Simulation summary

[HSE06] Mg3PtGa3Ge2 (P-62m), (10-10) surface, 5.8 Å film (remark: doubtful: it includes the strain energy of another functional's geometry): specific surface energy = 0.90 J m-2